Computed values

MS2 predicts that Ba1 Ge3 Pd1 (space group I4mm, No. 107) (remark: doubtful: it includes the strain energy of another functional's geometry) has an E<sub>form</sub> of -0.6 eV/atom. r2SCAN+D3(BJ) gives S5 V2 (space group C2/c, No. 15) a volume of 18 A^3/atom. GGA-PBEsol predicts that ScCu2 (space group P6/mmm) has an in-plane ρ<sub>0</sub> × λ (⊥ c) of 7.405 10⁻¹⁶ Ω m² and a ρλ along the c-axis of 12.61 10⁻¹⁶ Ω m². r²SCAN gives Hg1 Na2 S3 Sn1 Te1 (space group Cm, No. 8) a volume of 28 A^3/atom.